{"compound": "diamond cubic elemental silicon", "system": "Mn at a substitutional site (Mn_Si), charge -1, spin 2, about Cs symmetry, nucleus: Si with 3 Si at 2.33 to 2.36 Å and 1 Mn at 2.47 Å, 2.47 Å from the atom with the most spin", "method": "HSE06", "remark": "may be spin-contaminated; the isotropic part lacks core polarization", "smallest-magnitude principal value of the ²⁹Si hyperfine tensor [MHz]": 37.1, "²⁹Si A-tensor principal component of second-largest magnitude [MHz]": 37.4, "²⁹Si A-tensor eigenvalue of greatest magnitude [MHz]": 58.8}
{"compound": "4H-carborundum", "system": "O interstitial next to the F interstitial (O_i–F_i), 4H polytype, charge 0, spin 1/2, about Cs symmetry, nucleus: Si with 1 O at 1.76 Å and 4 C at 1.83 to 2.22 Å, 2.22 Å from the atom with the most spin", "method": "HSE06", "remark": "this charge is never the stable one; the isotropic part lacks core polarization", "smallest-magnitude principal value of the ²⁹Si hyperfine tensor [MHz]": 19.9, "²⁹Si A-tensor principal component of second-largest magnitude [MHz]": 23.7, "²⁹Si A-tensor eigenvalue of greatest magnitude [MHz]": 27.0}
{"compound": "β-trisilicon tetranitride", "system": "Fe atom occupying a Si lattice site (Fe_Si), charge +1, spin 5/2, about Cs symmetry, nucleus: Si with 4 N at 1.72 to 1.74 Å, 3.03 Å from the atom with the most spin, mean of 4 alike", "method": "HSE06", "remark": "a state with opposed spins is lower; not HSE06's ground state; the isotropic part lacks core polarization", "smallest-magnitude principal value of the ²⁹Si hyperfine tensor [MHz]": -2.27, "²⁹Si A-tensor principal component of second-largest magnitude [MHz]": -2.54, "²⁹Si A-tensor eigenvalue of greatest magnitude [MHz]": -4.22}